DFT results

B3-type ZnO:Ce with cation-site occupancies of 4.17% Ce and 4.17% compensating vacancies, zero stress, one Zn44Ce2O48 special quasirandom structure (SQS) | r²SCAN (remark: not checked against measurements) | energy relative to the wurtzite phase: 18.9 meV per formula unit